Calculated properties

formula & space group & system & theory & calculated band gap [eV] & experimental value \\
\hline
AgAu$_{2}$Al$_{3}$In & Amm2, orthorhombic & - & HSE06 & 0.00 & - \\
Ag$_{3}$Ga & Pm$\bar{3}$m, cubic & - & MS2 & 0.00 & - \\
paraelectric lithium tantalate & - & +2.25% shear strain between [0001] and [1-100] & GW (G0W0 from PBE) & 4.62 & unstrained LiTaO3 (R3c): band gap 4.7 eV \\
Pt$_{6}$GaSn & Fm$\bar{3}$m, cubic & at 6 GPa & HSE06 & 0.00 & - \\
NiCu$_{6}$ & Fmmm, orthorhombic & - & HSE06 & 0.00 & - \\
PdS$_{2}$O$_{5}$ & C2/c, monoclinic & - & evGW0@r²SCAN & 3.22 & - \\
CsLaSn2O6 & P4/mmm & -0.5% uniaxial strain along [001] & PBE0@PBE & 3.38 & - \\
Ni$_{2}$AuCuIn$_{8}$ & P422, tetragonal & +1.5% shear strain between [001] and [110] & HSE06 & 0.00 & - \\